Calculated properties

Calculations on substitutional Ga on the Al site neighboring substitutional Sc on the Al site in wurtzite aluminum nitride (space group P6₃mc, No. 186) (defect charge of 0) with r2SCAN yield a Bader charge of Al (mean over 2 atoms 3.9 Å from the defect's centre) of 2.42 e, a Bader charge of N (one atom 4.3 Å from the defect's centre) of -2.41 e, a Bader charge of Al (mean over 4 atoms 4.5 Å from the defect's centre) of 2.41 e and a Bader charge of Al (one atom 6.2 Å from the defect's centre) of 2.41 e.
With r2SCAN, we obtain for substitutional Hf on the Al site neighboring a missing O atom in sapphire (alumina) (defect charge of -3) a Bader charge of Al (one atom 2.9 Å from the defect's centre) of 2.50 e, a Bader charge of O (one atom 3.0 Å from the defect's centre) of -1.70 e, a Bader charge of O (one atom 3.1 Å from the defect's centre) of -1.63 e, a Bader charge of O (one atom 3.2 Å from the defect's centre) of -1.71 e, a Bader charge of O (one atom 3.3 Å from the defect's centre) of -1.67 e and a Bader charge of O (mean over 3 atoms 3.5 Å from the defect's centre) of -1.69 e.